Simulation summary

Calculations on ordered Sc0.4In0.2Ga0.4N in R3m, No. 160 with DFT-PBEsol yield a calculated widest band gap in the vicinity of the Fermi level of 1.495 eV and a calculated gap between the highest occupied and lowest unoccupied levels of 1.495 eV.